Si(100)-(2×1), with one OH and one H on each dimer, and every OH on the same side of the row, etch step (*Si)2(*SiH)Si(OH) + HF(g) → (*Si)2(*SiH)SiF + H2O(g) (HF replacing OH), 1.18 nm² cell
functional: r²SCAN+rVV10
remark: this method missed its lab check on barriers
energy barrier from the adsorbed state: 0.86 eV
TS energy relative to separated reactants: 0.13 eV
reverse activation barrier relative to the adsorbed products: 0.91 eV

non-crystalline SiO2 with 4.1 surface OH groups per square nanometer, reaction O-H* + Si3H8 → O-SiH2(SiH3)* + SiH4, 1.45 nm² supercell
functional: optB88-vdW//r²SCAN+rVV10
remark: r2SCAN+rVV10 missed its lab check on barriers; one patch of a glass that a learned potential made; the slab has a lower form
reaction barrier from the adsorbed state: 1.92 eV
TS energy relative to separated reactants: 1.02 eV